DFT results

Within ωB97X-D3(BJ), the transition state of the gas-phase abstraction Ni(acac)2 + NH2 → Ni(CH3C(O)CHC(CH2)O)(acac) + NH3 (quartet path; acac: acetylacetonate) is found to have an imaginary frequency magnitude of 1840 cm-1, a q_Hirshfeld (first reactant fragment) of 0.05 e and a N_α − N_β on the first reactant fragment of 2.43.
the transition state of the gas-phase protolysis NbCp(CO)4 + HI → NbI(CO)4 + CpH (singlet PES) was studied in ωB97X-D3(BJ), where its imaginary frequency magnitude equals 221 cm-1, its length of the additional Nb-H bond between the two reactants equals 2.22 Å, its Nb-H MBO (additional reactant–reactant bond) equals 0.13 and its q_Hirshfeld (first reactant fragment) equals 0.49 e.
the transition state of the gas-phase abstraction MoHCp(CO)3 + CH3 → MoCp(CO)3 + CH4 (on the doublet surface) was studied in ωB97X-D3(BJ), where its imaginary frequency magnitude equals 156 cm-1, its q_Hirshfeld (first reactant fragment) equals -0.02 e and its N_α − N_β on the first reactant fragment equals 0.15.
Within ωB97X-D3(BJ), the transition state of the gas-phase ligand exchange MoCp2Cl2 + AlH3 → MoHCpCl2 + AlH2Cp (singlet path, step 1 of 2) is found to have an imaginary frequency magnitude of 302 cm-1 and a q_Hirshfeld (first reactant fragment) of 0.21 e.
Within B3LYP-D4/C-PCM, the transition state in the aqueous cleavage of the Ti-N bond of Ti(OH)3-NHTi(OH)3 (a cluster model of the oxidised surface of a nitride of Ti) by water (3 further explicit waters, in pure water, hydrolysis; at this point: Ti-N breaks) is found to have an imaginary frequency magnitude of 76 cm-1.
Within ωB97X-D3(BJ), the transition state of the gas-phase protolysis TaH3Cp2 + CH3C(O)OH → TaH2(CH3C(O)O)Cp2 + H2 (singlet path) is found to have an imaginary frequency magnitude of 551 cm-1, a length of the additional Ta-H bond between the two reactants of 2.44 Å, a Ta-H MBO (additional reactant–reactant bond) of 0.20 and a q_Hirshfeld (first reactant fragment) of -0.02 e.
the transition state for the gas-phase protolysis reaction Ru(OH)Cl₃ + H₂O → Ru(OH)₂Cl₂ + HCl (singlet PES) was studied in ωB97X-D3(BJ), where its imaginary frequency magnitude equals 1075 cm-1 and its q_Hirshfeld (first reactant fragment) equals -0.13 e.
Within B3LYP-D4/C-PCM, the second transition state in the aqueous cleavage of the Ga-O bond of Ga(OH)2(H2O)-OIn(OH)2(H2O) (a cluster model of an oxide of In, Ga, Zn or Sn, such as IGZO or ITO) by H2O2 (keeping its O-O bond) (3 further explicit waters, etchant at 1 mol/L, a path on which the metal first binds the new group; at this point: Ga-O breaks) is found to have an imaginary frequency magnitude of 58 cm-1.
Within ωB97X-D3(BJ), the transition state of the gas-phase protolysis TaH2(CH3O)Cp2 + CH3OH → TaH(CH3O)2Cp2 + H2 (singlet PES) is found to have an imaginary frequency magnitude of 1070 cm-1, a length of the additional Ta-H bond between the two reactants of 2.01 Å, a Ta-H MBO (additional reactant–reactant bond) of 0.23 and a q_Hirshfeld (first reactant fragment) of 0.03 e.
Within ωB97X-D3(BJ), the transition state for the gas-phase protolysis reaction RhF₆ + CH₃CH₂OH → Rh(CH₃CH₂O)F₅ + HF (doublet spin state, step 1 of the 2-step pathway) (remark: spin-contaminated) is found to have an imaginary frequency magnitude of 166 cm-1, a length of the additional F-O bond between the two reactants of 2.19 Å, a F-O MBO (additional reactant–reactant bond) of 0.20, a q_Hirshfeld (first reactant fragment) of -0.58 e and a N_α − N_β on the first reactant fragment of 1.84.
the transition state of the gas-phase ligand exchange WOF4 + GeH4 → WH(O)F3 + GeH3F (singlet path) was studied in ωB97X-D3(BJ), where its imaginary frequency magnitude equals 277 cm-1, its length of the additional W-Ge bond between the two reactants equals 3.13 Å, its W-Ge MBO (additional reactant–reactant bond) equals 0.17 and its q_Hirshfeld (first reactant fragment) equals -0.18 e.
the second transition state in the aqueous cleavage of the Hf-O bond of Hf(OH)3-OZr(OH)3 (a cluster model of doped or mixed HfO2) by H3PO4 (3 further explicit waters, etchant at 1 mol/L, a path on which the metal first binds the new group; at this point: H transfer) was studied in B3LYP-D4/C-PCM (remark: a structure keeps a stray imaginary mode), where its imaginary frequency magnitude equals 719 cm-1.
Within ωB97X-D3(BJ), the transition state of the gas-phase ligand exchange MoOCl4 + GeH4 → MoH(O)Cl3 + GeH3Cl (singlet path) is found to have an imaginary frequency magnitude of 209 cm-1, a length of the additional Mo-Ge bond between the two reactants of 3.19 Å, a Mo-Ge MBO (additional reactant–reactant bond) of 0.22 and a q_Hirshfeld (first reactant fragment) of -0.12 e.
Within ωB97X-D3(BJ), the transition state for the gas-phase protolysis reaction MoO₂(CH₃O)Br + CH₃OH → MoO₂(CH₃O)₂ + HBr (singlet PES) is found to have an imaginary frequency magnitude of 572 cm-1 and a q_Hirshfeld (first reactant fragment) of -0.06 e.
Within ωB97X-D3(BJ), the transition state of the gas-phase reaction Ru(C2H5)Cp(CO)2 + SiH(OSiH3)3 → RuH(C2H5)(CO)2 + Si(OSiH3)3(cyclo[CHCHCHCHCH]) (singlet path; second reactant: a molecular model of a hydride; surface modeled: silica) is found to have an imaginary frequency magnitude of 85 cm-1, a length of the additional Ru-Si bond between the two reactants of 3.16 Å, a Ru-Si MBO (additional reactant–reactant bond) of 0.13 and a q_Hirshfeld (first reactant fragment) of 0.27 e.
the transition state of the gas-phase abstraction Ni(tmeda)Cl2 + NH2 → Ni(CH3N(CH2)CH2CH2N(CH3)CH3)Cl2 + NH3 (doublet path; tmeda: tetramethylethylenediamine) was studied in ωB97X-V (remark: spin-contaminated), where its imaginary frequency magnitude equals 1194 cm-1, its length of the additional Ni-N bond between the two reactants equals 1.93 Å, its Ni-N MBO (additional reactant–reactant bond) equals 0.64, its q_Hirshfeld (first reactant fragment) equals -0.07 e and its N_α − N_β on the first reactant fragment equals 0.53.
the transition state for the gas-phase protolysis reaction TiCl₄ + PH₃ → Ti(PH₂)Cl₃ + HCl (singlet PES) was studied in ωB97X-D3(BJ), where its imaginary frequency magnitude equals 885 cm-1 and its q_Hirshfeld (first reactant fragment) equals -0.14 e.
the TaI₅ + BCl₃ → TaClI₄ + BCl₂I ligand-exchange transition state in the gas phase (step 2 of 2 on the singlet surface) was studied in ωB97X-D3(BJ), where its imaginary frequency magnitude equals 175 cm-1 and its q_Hirshfeld (first reactant fragment) equals 0.12 e.
Within ωB97X-D3(BJ), the SiF₄ + SiCl₄ → SiClF₃ + SiCl₃F ligand-exchange transition state in the gas phase (singlet PES) is found to have an imaginary frequency magnitude of 92 cm-1 and a q_Hirshfeld (first reactant fragment) of -0.12 e.
the transition state of the gas-phase abstraction Nb(CH3)3Cl2 + OH → Nb(CH2)(CH3)2Cl2 + H2O (doublet path) was studied in ωB97X-D3(BJ), where its imaginary frequency magnitude equals 831 cm-1, its q_Hirshfeld (first reactant fragment) equals 0.07 e and its N_α − N_β on the first reactant fragment equals 0.35.
Within ωB97X-D3(BJ), the transition state of the gas-phase ligand exchange TiH(N(CH3)2)2Cl + SiH4 → TiH2(N(CH3)2)2 + SiH3Cl (step 1 of 2 on the singlet surface) is found to have an imaginary frequency magnitude of 51 cm-1, a length of the additional Ti-Si bond between the two reactants of 3.04 Å, a Ti-Si MBO (additional reactant–reactant bond) of 0.22 and a q_Hirshfeld (first reactant fragment) of 0.12 e.
Within ωB97X-D3(BJ), the transition state of the gas-phase protolysis TiCp(OH)Cl2 + H2O → TiCp(OH)2Cl + HCl (singlet PES) is found to have an imaginary frequency magnitude of 128 cm-1 and a q_Hirshfeld (first reactant fragment) of -0.11 e.
the transition state of the gas-phase protolysis Sc(MeCp)3 + HI → Sc(MeCp)2I + MeCpH (singlet path; MeCpH: 1-methylcyclopentadiene) was studied in ωB97X-D3(BJ), where its imaginary frequency magnitude equals 81 cm-1 and its q_Hirshfeld (first reactant fragment) equals -0.05 e.
Within ωB97X-D3(BJ), the first-order saddle point along the gas-phase abstraction path from SiH(CH₃)₃ + CF₃ to Si(CH₃)₃ + CHF₃ (on the doublet surface) is found to have an imaginary frequency magnitude of 996 cm-1, a q_Hirshfeld (first reactant fragment) of 0.10 e and a N_α − N_β on the first reactant fragment of 0.40.